Simulation summary

tetragonal NiCo3Fe4 in P4/mmm, No. 123 by MEAM (force field) → V/N 12 Å³/atom